tantalum trialuminide (space group I4/mmm, tetragonal) (D0₂₂, isotropic in-plane tension of (100), free to relax along the normal) was studied in RPBE (remark: not checked against measurements; in r2SCAN an instability sets in before the peak), where its biaxial σ_ideal (true stress, first peak) equals 13.9 GPa and its biaxial engineering strain ε_peak corresponding to the peak stress equals 10 %.